DFT results

Calculations on trigonal GaO3Si in P-31m, #162 with r2SCAN yield a volume of 11 Å³ per atom.